LDA run on HgCd3S2Se2 (No. 156) finished: calculated band gap = 0.00 eV
HSE06@PBE run on GaAlAsSb (No. 25) (remark: doubtful: the step to a band edge, which was taken from another method's bands, may not hold here) finished: calculated band gap = 0.70 eV